DFT results

When an O atom (bonded to Mo) of intact adsorbed MoOCl4 on HfO2(-111) (monoclinic, fluorinated, F coverage 18.3 nm⁻²) (coverage 0.76 per nm²) is calculated with r²SCAN+rVV10 (remark: the surface is metastable, as it has a lower form), the bonded O–Mo distance is 1.65 Å and the height above the topmost non-hydrogen atom of the adsorbate-free surface is 4.0 Å.